Calculated properties

Calculations on decohesion between adjacent (0001) planes in N1 Ta1 (No. 189) (ε phase, cleaved through an atomic plane whose atoms are split between the two halves, N-terminated on one side and Ta+N-terminated on the other) with r2SCAN meta-GGA yield an elastic stiffness C′_33 (x′_3 along the plane normal) of 695 GPa.